DFT results

Task: estimate the r²SCAN+U result for SrNi2V2O8 (space group #110).
Answer: average on-site force constant of Sr 70 N/m, average on-site force constant of Ni 195 N/m, average on-site force constant of V 778 N/m and average on-site force constant of O 239 N/m

Task: estimate the r²SCAN+rVV10 result for Fr2NaCmBr6 (space group #225).
Answer: average on-site force constant of Fr 15 N/m, average on-site force constant of Na 40 N/m, mean self-force constant of the Cm atoms 148 N/m and average on-site force constant of Br 47 N/m

Q: What does r²SCAN give for Ca6FeN5 (space group P63/mcm)?
A: The average on-site force constant of Ca is 120 N/m, the average on-site force constant of Fe is 381 N/m and the average on-site force constant of N is 145 N/m.

Task: estimate the r²SCAN result for cristobalite-type BPO4 (space group I-4).
Answer: average on-site force constant of B 498 N/m, average on-site force constant of P 1085 N/m and average on-site force constant of O 453 N/m

Q: What does r²SCAN give for Hf7ZrO16 (space group #119)?
A: The average on-site force constant of Hf is 340 N/m, the average on-site force constant of Zr is 332 N/m and the average on-site force constant of O is 230 N/m.

Q: What does r²SCAN give for TbAl (space group #57)?
A: The average on-site force constant of Tb is 85 N/m and the average on-site force constant of Al is 92 N/m.

Q: What does r²SCAN give for Y6NiSi2S14 (space group #143)?
A: The average on-site force constant of Y is 119 N/m, the average on-site force constant of Ni is 80 N/m, the average on-site force constant of Si is 316 N/m and the average on-site force constant of S is 137 N/m.

Q: What does r²SCAN+rVV10 give for Zn2Sn2Sb3P (space group #5)?
A: The average on-site force constant of Zn is 96 N/m, the average on-site force constant of Sn is 149 N/m, the average on-site force constant of Sb is 137 N/m and the average on-site force constant of P is 156 N/m.

Q: What does r²SCAN give for K2O2 (space group Cmce)?
A: The average on-site force constant of K is 54 N/m and the average on-site force constant of O is 153 N/m.

Q: What does r²SCAN give for SrB2S4 (space group #14)?
A: The average on-site force constant of Sr is 60 N/m, the average on-site force constant of B is 248 N/m and the average on-site force constant of S is 193 N/m.

Task: estimate the r²SCAN+rVV10 result for beta-SeO2 (space group Pmc21).
Answer: average on-site force constant of Se 475 N/m and average on-site force constant of O 241 N/m

Task: estimate the r²SCAN result for Cu2CoSiS4 (space group I-42m).
Answer: average on-site force constant of Cu 76 N/m, average on-site force constant of Co 124 N/m, average on-site force constant of Si 263 N/m and average on-site force constant of S 178 N/m

Task: estimate the r²SCAN+rVV10 result for rocksalt LaS.
Answer: average on-site force constant of La 109 N/m and average on-site force constant of S 115 N/m

Task: estimate the r²SCAN result for Rb2PtF6 (space group #164).
Answer: average on-site force constant of Rb 36 N/m, average on-site force constant of Pt 858 N/m and average on-site force constant of F 143 N/m

Task: estimate the r²SCAN result for HfCoP (space group #62).
Answer: average on-site force constant of Hf 241 N/m, average on-site force constant of Co 163 N/m and average on-site force constant of P 234 N/m

Task: estimate the r²SCAN+U+rVV10 result for CoMoTeO6 (space group P21212).
Answer: average on-site force constant of Co 139 N/m, average on-site force constant of Mo 889 N/m, average on-site force constant of Te 398 N/m and average on-site force constant of O 239 N/m

Task: estimate the r²SCAN+U result for denningite-type CuMnTe4O10.
Answer: average on-site force constant of Cu 178 N/m, average on-site force constant of Mn 121 N/m, average on-site force constant of Te 424 N/m and average on-site force constant of O 208 N/m

Task: estimate the r²SCAN result for La2Zn6Ge3 (space group P-62m).
Answer: average on-site force constant of La 112 N/m, average on-site force constant of Zn 75 N/m and average on-site force constant of Ge 126 N/m

Task: estimate the r²SCAN+rVV10 result for Al2SbP (space group P-4m2).
Answer: average on-site force constant of Al 152 N/m, average on-site force constant of Sb 172 N/m and average on-site force constant of P 163 N/m

Q: What does r²SCAN+U give for Cs2KFeF6 (space group #225)?
A: The average on-site force constant of Cs is 34 N/m, the average on-site force constant of K is 62 N/m, the average on-site force constant of Fe is 335 N/m and the average on-site force constant of F is 87 N/m.

Task: estimate the r²SCAN+rVV10 result for K3NdAs2S8 (space group #15).
Answer: average on-site force constant of K 27 N/m, average on-site force constant of Nd 132 N/m, average on-site force constant of As 331 N/m and average on-site force constant of S 122 N/m

Task: estimate the r²SCAN+rVV10 result for C4H6FN3Zn (space group #122).
Answer: average on-site force constant of Zn 170 N/m, average on-site force constant of C 836 N/m, average on-site force constant of N 634 N/m, average on-site force constant of H 225 N/m and average on-site force constant of F 103 N/m

Task: estimate the r²SCAN result for NbCoB2 (space group Pnma).
Answer: average on-site force constant of Nb 258 N/m, average on-site force constant of Co 236 N/m and average on-site force constant of B 227 N/m

Q: What does r²SCAN+rVV10 give for MgHg3Se4 (space group #215)?
A: The average on-site force constant of Mg is 93 N/m, the average on-site force constant of Hg is 67 N/m and the average on-site force constant of Se is 110 N/m.

Q: What does r²SCAN+rVV10 give for Y2GeSe4 (space group #227)?
A: The average on-site force constant of Y is 117 N/m, the average on-site force constant of Ge is 81 N/m and the average on-site force constant of Se is 84 N/m.

Task: estimate the r²SCAN result for MnPd3O8 (space group #166).
Answer: average on-site force constant of Mn 416 N/m, average on-site force constant of Pd 596 N/m and average on-site force constant of O 243 N/m

Q: What does r²SCAN give for CrV4S8 (space group #194)?
A: The average on-site force constant of Cr is 172 N/m, the average on-site force constant of V is 261 N/m and the average on-site force constant of S is 178 N/m.

Q: What does r²SCAN+U give for BaFe4O7 (space group P63/m)?
A: The average on-site force constant of Ba is 78 N/m, the average on-site force constant of Fe is 293 N/m and the average on-site force constant of O is 195 N/m.

Task: estimate the r²SCAN result for tetragonal LaOCl (space group #129).
Answer: average on-site force constant of La 186 N/m, average on-site force constant of O 141 N/m and average on-site force constant of Cl 54 N/m

Q: What does r²SCAN give for V2O3(SeO4)2 (space group C2/c)?
A: The average on-site force constant of V is 591 N/m, the average on-site force constant of Se is 878 N/m and the average on-site force constant of O is 278 N/m.

Q: What does r²SCAN give for Sc3MgN (space group #221)?
A: The average on-site force constant of Sc is 119 N/m, the average on-site force constant of Mg is 85 N/m and the average on-site force constant of N is 132 N/m.

Q: What does r²SCAN give for NaLi3GeO4 (space group #88)?
A: The average on-site force constant of Na is 40 N/m, the average on-site force constant of Li is 85 N/m, the average on-site force constant of Ge is 620 N/m and the average on-site force constant of O is 225 N/m.